Computed values

Task: estimate the HSE06 hybrid DFT result for Sc on the Zr site in a-O₆₆.₆₇Zr₃₃.₃₃ (average over sites) (remark: this method failed its lab check; a learned potential made the glass).
Answer: transition level above valence band (0/-1) 1.04 eV and transition level below conduction band (0/-1) 4.17 eV

Task: estimate the HSE06 hybrid DFT result for an Ir atom occupying a Ga site in glassy InGaZnO4 (mean over sites) (remark: this method failed its lab check; a learned potential made the glass).
Answer: transition level above valence band (+2/+1) 1.23 eV, transition level below conduction band (+2/+1) 1.46 eV, transition level above valence band (+1/0) 2.16 eV and transition level below conduction band (+1/0) 0.53 eV